- monoclinic ZrO2 (P21/c), Ag on Zr's site, charge -1, atom: Ag with 4 O at 1.96 to 2.04 Å, part of the defect: r2SCAN ground-state Bader charge of Ag 1.20 e
- a-SiOₓ (x = 1.5, Si44O66 model), reaction Si-O + HF → Si-F + H-O of one molecule with one Si-O bond, at one 1.66 Å bond picked for a low transition state, with the attacked Si bonded to 3 O and 1 Si, and the leaving O to 2 Si at an angle of 121° to the bond: PBE0-D3(BJ) on r2SCAN+rVV10 geometries (remark: the glass is a bond-switching model) calculated HOMO–LUMO gap at Γ of the initial molecule-free cell 4.65 eV, calculated Eg(Γ) of the cell in the reactant complex 4.66 eV, calculated cell bandgap at the Γ point after the reaction 4.58 eV
- gas-phase dissociative electron attachment e⁻ + C6H5Br → C6H4Br (SMILES Brc1[c]cccc1) + H⁻, parent molecule: bromobenzene: CCSD(T)//ωB97X-D3(BJ) (remark: not checked against measurements) thermochemical reaction threshold ΔE(0 K) 4.14 eV
- the gas-phase dissociative ionization e⁻ + WHF4 → WHF3⁺ + F + 2 e⁻: r2SCAN-D4//ωB97X-D3(BJ) (remark: not checked against measurements) thermochemical reaction threshold ΔE(0 K) 13.58 eV
- aqueous cleavage of the Si-O bond of SiF3-OB(OH)3⁻ (a cluster model of borosilicate glass) by acid hydrolysis with H3O⁺, 3 further explicit waters, etchant at 1 mol/L, associative path: ωB97M-V/C-PCM//B3LYP-D4 (remark: this method missed its lab check) activation free energy at 25 °C (largest rise from the reactants or any earlier minimum) 31.7 kJ/mol, log10 of the per-bond transition state theory rate in s⁻¹ at 25 °C in 1 M etchant 7.2
- the gas-phase reaction SiMe3(NHEt) → SiMe3 + NHEt: ωB97M(2)//PBE0-D3(BJ) (remark: not checked against measurements) bond dissociation enthalpy, ΔH_298 430.8 kJ/mol
- isolated neutral Be–V atom pair, lowest electronic state found, head-on collision, by centre-of-mass energy: scalar-relativistic LDA (remark: not checked against measurements) minimum approach distance at an energy of 1 eV 1.571 Å, minimum approach distance at an energy of 3 eV 1.402 Å, minimum approach distance at an energy of 10 eV 1.103 Å, minimum approach distance at an energy of 30 eV 0.888 Å, minimum approach distance at an energy of 100 eV 0.666 Å, minimum approach distance at an energy of 300 eV 0.4586 Å
- SiHBr(ads) → SiH(ads) + Br(ads) on C54-TiSi2(131) (Si/Ti termination, a < b < c): optB88-vdW//rev-vdW-DF2 (remark: not checked against measurements) reaction energy relative to isolated adsorbed species, without coadsorbate interactions -0.68 eV
- β-Si3N4(0001) with 6.0 NH2 and 6.0 NH per nm², O atom (bonded to C; accepting an H bond from N, accepting an H bond from O) of intact adsorbed hexafluoroacetylacetone (enol), coverage 0.67 per nm²: HSE06 ΔSCF on r2SCAN+rVV10 geometries (remark: not checked against measurements; at best metastable, as a reacted form is lower) core-level O 1s binding-energy shift (relative to O bonded to C in gaseous Hhfac) -4.51 eV
- gas-phase dissociative ionization e⁻ + AlCl(NHMe) → AlCl⁺ + NHMe + 2 e⁻: PBE0-D3(BJ)//ωB97X-D3(BJ) (remark: not checked against measurements) thermochemical reaction threshold ΔE(0 K) 11.33 eV
- Ge (Fd-3m, no. 227), ordered Sn-for-Ge substitution (1 per 2 Ge sites), neutral GeSn cell of symmetry F-43m, in tension along [111], other stresses relaxed: r2SCAN (remark: not checked against measurements; earlier instabilities weren't tested) ideal tensile strength σ_ideal at the first Cauchy stress maximum 10.9 GPa, nominal tensile strain at the stress maximum 17.5 %, Δσ_ideal/σ_ideal(pure host) -25.2 %
- Al(N(CH3)3) adsorbed on Pt(111): rev-vdW-DF2 (remark: this method missed its lab check) reaction energy to form it from solid aluminum and gaseous CH4, NH3 and H2 -1.02 eV